Be8SeO7 (P3m1, #156) by vdW-DF3-opt2 => mixing energy relative to BeO and BeSe in the P63mc structure 240.8 meV per atom